According to HSE, near-interface oxygen vacancy in a-Al2O3/a-InGaZn4O7 (z = 1.0 Å into a-InGaZn4O7 (z = 0 at interface 1), bonding neighbors: 1 Al, 2 Ga, 1 Zn, EF = 0 at the a-InGaZn4O7 VBM, O2 molecules as chemical potential reference) (remark: one site in one model; not converged with the cell's size; a lower structure may be missing; not checked against measurements) has a formation energy (charge +2) of -0.83 eV.

According to HSE06 (relaxed in HSE06), a single absorbed water molecule in amorphous InGaZnO4 (as H2O or 2 OH) (at a site beside a void where it rests at charge 0 as two hydroxyls, with O bonded to Ga at 1.96 Å, Zn at 2.12 Å, In at 2.40 Å, and O bonded to Ga at 1.98 Å, Zn at 1.99 Å) (remark: a learned potential made the glass; not checked against measurements, and a related check on crystals missed; one site in one model) has an energy as two hydroxyls less that as the whole molecule of -0.45 eV.

According to LDA + Landauer transport, Mn at the Σ7 (21-30)[0001] symmetric tilt grain boundary in hcp Ru (substituting for Ru, 1.64 solute atoms per nm²) (remark: the same calculation in r2SCAN missed its lab check on pure metals' clean boundaries; what a magnetic solute adds depends strongly on the functional; may not be converged) has a specific resistance of one spin channel alone (spin up) of 1.37 fΩ m² and a specific resistance of one spin channel alone (spin down) of 1.34 fΩ m².

At the r²SCAN+rVV10//rev-vdW-DF2 level, loss of one H atom from adsorbed CH3N to the surface, forming CH2N* and H*, on Al-terminated Al3Ti(110) (remark: not checked against measurements) shows a reaction energy (each species adsorbed separately) of 0.57 eV.

At the B2GP-PLYP-D3(BJ)//ωB97X-D3(BJ) level, the gas-phase dissociative ionization e⁻ + Fe(dmbd) → Fe⁺ + dmbd + 2 e⁻ (dmbd: 2,3-dimethylbutadiene) (remark: not checked against measurements; a ground state's spin is unsure) shows a thermochemical threshold energy at 0 K of 8.37 eV.

At the r²SCAN+rVV10//rev-vdW-DF2 level, the reaction Ni(acac)* → Ni* + acac* on Ni(111) (acac: acetylacetonate) (remark: the same calculation in rev-vdW-DF2 missed its lab check) shows an activation barrier from the adsorbed reactant of 0.67 eV.

According to HSE06 + Boltzmann transport with a constant relaxation time, Li2Tl (Cmcm) (r2SCAN-optimized geometry with lattice parameters a < c < b) (remark: the same calculation in r2SCAN missed its lab check on Hall coefficients for a constant mean free path) has an ordinary weak-field Hall coefficient at 295 K (negative if electron-like) (field along a) of 1.58 ×10⁻¹⁰ m³/C, an ordinary weak-field Hall coefficient at 295 K (negative if electron-like) (field along b) of 0.908 ×10⁻¹⁰ m³/C, an ordinary weak-field Hall coefficient at 295 K (negative if electron-like) (field along c) of 1.13 ×10⁻¹⁰ m³/C and an ordinary weak-field Hall coefficient at 295 K (negative if electron-like) (averaged over directions) of 1.21 ×10⁻¹⁰ m³/C.

According to r²SCAN, a self-supporting film (orientation (001), thickness 0.84 nm) of NiSi (Pnma) (12 atomic layers, Si termination top and bottom, bulk-truncated d12(Si–Ni) = 0.59 Å) has a relaxed interlayer spacing (layers 1 and 2 from the top) of 0.429 Å, a relaxed interlayer spacing (layers 2 and 3 from the top) of 0.624 Å and a relaxed interlayer spacing (layers 3 and 4 from the top) of 0.508 Å.

At the harmonic transition-state theory on RPBE//rev-vdW-DF2 level, the reaction Cu(cod)* + O* → Cu* + cyclo[CH(O)CH2CH2CHCHCH2CH2CH]* on Cu(111) (cod: 1,5-cyclooctadiene) (remark: the saddle is only one stage's, and another may be higher; the barrier may be too low, as DFT didn't follow the whole path; DFT didn't follow the whole path) shows a log10 of the forward rate constant in s⁻¹ (200 °C, per site at unit coverages) of -5.5, a log10 of the forward rate constant in s⁻¹ (300 °C, per site at unit coverages) of -2.5, a log10 of the forward rate constant in s⁻¹ (400 °C, per site at unit coverages) of -0.4 and a log10 of the backward rate constant in s⁻¹ (300 °C, per site at unit coverages) of 6.4.

At the HSE level, C at the O position (C_{O}) in HfZrO4 (Pc) (polar orthorhombic phase, Hf and Zr in alternate (001) planes, charge -1, spin 1/2, on the O site with 2 Hf and 2 Zr at a mean 2.19 Å, about C1 symmetry, nucleus: O with 2 Zr at 2.13 to 2.25 Å and 2 Hf at 2.15 to 2.27 Å, 2.53 Å from the atom with the most spin) (remark: this charge is never the stable one) shows a principal ¹⁷O hyperfine value (smallest in size) of -22.9 MHz, a principal ¹⁷O hyperfine value (middle in size) of -23.2 MHz, a principal ¹⁷O hyperfine value (largest in size) of -53.8 MHz and a core-polarization part of the isotropic ¹⁷O hyperfine coupling of 8.11 MHz.

At the GGA-PBEsol level, TiO2 in the anatase structure with Ti-site substitution of 1 Hf per 8 f.u. ((101) film at +2% biaxial strain, space group P1, the ideal anatase cell's axes) (remark: the same calculation in PBEsol on the r2SCAN+rVV10 structure missed its lab check) shows an optical permittivity along a of 6.61, an optical permittivity along b of 6.23 and an optical permittivity along c of 5.89.

According to LAK on r²SCAN geometries, an In atom (bonded to 5 O at 2.05 to 2.31 Å) in amorphous In-Ga-Zn-O (In:Ga:Zn = 2:2:1) (quenched sample no. 5, free of defects) (remark: such values missed their lab check, which had only other elements; a learned potential made the glass) has a quadrupole coupling C_Q of ¹¹⁵In of -329 MHz.

According to ωB97M-V without VV10//ωB97X-D3(BJ), gaseous Zr(OMe)4 (name: tetramethoxozirconium) has a dipole moment of 0.01 D.

According to rev-vdW-DF2, the band of the umbrella of CH3 bonded to Si (3 modes per cell) at the reacting site after the step O-H* + SiMe3Cl → O-SiMe3* + HCl on OH-terminated amorphous SiO2 (4.1 OH nm⁻²) (simulation cell of 1.5 nm²) (remark: not checked against measurements; one small patch, and a learned potential made the glass; the product may have lower forms) has an infrared intensity (per cell, field normal to the surface) of 25 km/mol.

According to ωB97M-V/C-PCM//B3LYP-D4, H3PO4-induced Si–O scission of Si(NH2)2(OH)-OSiH3 (SiON cluster model) in water (associative pathway, 3 additional explicit waters, etchant concentration 1 mol/L) (remark: this method missed its lab check; probably overstates the barrier, as another protonated group would leave first; a lower path may exist) has a Gibbs energy barrier at 25 °C (largest rise from the reactants or any minimum reached first) of 69.1 kJ/mol and a log10 of the Eyring rate per bond in s⁻¹ (25 °C, 1 mol/L of etchant) of 0.7.

According to r²SCAN, interstitial H near the interfaces of ZrO2 on an interfacial SiO2 layer on Si(001) (Δz = 6.5 Å into Si from interface 1 (top (001) face, Si against SiO2), 2 Si bonded in the +1 state, 1 Si in the -1 state) (remark: one site in one model; a metastable level in HSE06; its depth differs with its charge; the same calculation in HSE06 missed its lab check) has a transition level above valence band of Si (+1/0) of 0.60 eV.

At the r²SCAN with spin–orbit coupling level, Lu3Pd4 (R-3) (DFT-r2SCAN optimised crystal structure) shows a product ρλ of resistivity and mean free path (constant mean free path, along a) of 22.5 ×10⁻¹⁶ Ω m², a product ρλ of resistivity and mean free path (constant mean free path, along c) of 22.9 ×10⁻¹⁶ Ω m² and a product ρλ of resistivity and mean free path (constant mean free path, from the conductivity's mean over directions) of 22.6 ×10⁻¹⁶ Ω m².

At the HSE level, Sn on As's site in zinc-blende AlAs (F-43m) (remark: not checked against measurements) shows an emission width at 300 K (electron capture at charge 0) of 0.34 eV.

At the HSE06 on r²SCAN+rVV10 geometries level, a 5-layer stack of WS2 in AbA BaB AcA CaC AcA stacking (sites lettered from the bottom, anions in capitals) (remark: not checked against measurements) shows a conduction band minimum relative to the vacuum above (at 0.53 of the way from Γ to K) of -3.855 eV, a share of the conduction band minimum on layer 1 from the bottom of 15 %, a share of the conduction band minimum on layer 2 from the bottom of 31 %, a share of the conduction band minimum on layer 3 from the bottom of 27 %, a share of the conduction band minimum on layer 4 from the bottom of 20 % and a share of the conduction band minimum on layer 5 from the bottom of 7 %.

According to r²SCAN-D4//ωB97X-D3(BJ), gaseous AlMe2(Me-amd) (name: (N,N'-dimethylacetamidinato)dimethylaluminium) (remark: not checked against measurements; the ion is at best metastable; a dipole-bound anion wouldn't show in this basis) has an adiabatic electron affinity of -0.51 eV.

According to B2GP-PLYP-D3(BJ)//ωB97X-D3(BJ), the gas-phase dissociation SiMe2(NMe2) → SiMe(NMe2) + CH3 (remark: not checked against measurements) has a bond dissociation energy at 0 K of 2.02 eV.

According to HSE06-D3(BJ)//r²SCAN+rVV10, the reaction SiH3Cl(g) → SiH3* + Cl* (dissociative adsorption) at the two atoms of one dimer (bare Ge and bare Ge) on otherwise H-passivated Ge(001)-2×1 surface (surface supercell of 2.56 nm²) (remark: r2SCAN+rVV10 missed its lab check on barriers) has an activation barrier (from the adsorbed state) of 0.38 eV, a transition-state energy (relative to the separated reactants) of -0.10 eV, a reverse barrier of 1.65 eV and an overall barrier (largest rise from any state to a later one) of 0.38 eV.

At the PBEsol ΔSCF on r²SCAN+rVV10 geometries level, an O atom (bonded to C and Nb; one of 5 alike) of gaseous pentaethoxoniobium (Nb(OEt)5) (free molecule) (remark: its lab check passed, but lacked some of these elements) shows a core-level O 1s binding energy (from the vacuum level, calibrated to one measured line) of 536.61 eV and a core-level O 1s binding-energy shift (relative to O bonded to 2 H in gaseous H2O) of -3.30 eV.

At the transition-state theory on ωB97M(2)//PBE0-D3(BJ) level, the gas-phase reaction Ta(OMe)5 + SiH4 → TaH(OMe)4 + SiH3(OMe) (remark: not checked against measurements; the saddle lies below the separated products) shows a log10 of the rate per molecule in s⁻¹ under 100 Pa of the co-reactant (200 °C) of -1.7, a log10 of the rate per molecule in s⁻¹ under 100 Pa of the co-reactant (300 °C) of -1.2 and a log10 of the rate per molecule in s⁻¹ under 100 Pa of the co-reactant (400 °C) of -0.8.